compound  system  functional  remark  isotropic ²⁹Si hyperfine coupling a [MHz]  axial ²⁹Si hyperfine coupling b (A∥ = a + 2b) [MHz]
silicon-I  substitutional C paired with a Si vacancy (C_Si–V_Si), charge -1, spin 1/2, about Cs symmetry, nucleus: Si with 4 Si at 2.34 to 2.38 Å, 5.91 Å from the atom with the most spin, mean of 2 alike  DD-PBE0 on HSE06 geometries  the isotropic part lacks core polarization  -15.8  -3.47
β-silicon nitride  Ti in an interstitial position (Ti_i), charge +1, spin 3/2, about S6 symmetry, nucleus: Si with 4 N at 1.73 to 1.74 Å, 5.75 Å from the atom with the most spin, mean of 6 alike  PBEsol on HSE06 geometries  the isotropic part lacks core polarization  -0.63  -0.11
low quartz (silicon dioxide)  substitutional Cu impurity at the Si site (Cu_Si), charge -2, spin 1/2, about C2 symmetry, nucleus: Si with 4 O at 1.56 to 1.65 Å, 3.12 Å from the atom with the most spin, mean of 2 alike  DD-PBE0 on HSE06 geometries  the isotropic part lacks core polarization  -2.85  -0.55
4H-silicon carbide  C monovacancy paired with a Si monovacancy (V_C–V_Si), 4H polytype, charge +1, spin 3/2, on the hexagonal site of C and the hexagonal site of Si, about C3v symmetry, nucleus: Si with 4 C at 1.85 to 1.89 Å, 1.85 Å from the atom with the most spin, mean of 3 alike  PBEsol on HSE06 geometries  a state with opposed spins is lower; not HSE06's ground state; not a gapped ground state in this method; the isotropic part lacks core polarization  8.05  0.06
zinc blende Si0.5Ge0.5  Si monovacancy (V_Si), an ordered alloy, charge -3, spin 1/2, about C2v symmetry, nucleus: Si with 4 Ge at 2.40 to 2.44 Å, 4.47 Å from the atom with the most spin, mean of 4 alike  r2SCAN on HSE06 geometries  rough, as it's sensitive to the k-mesh; the isotropic part lacks core polarization  -9.88  -1.68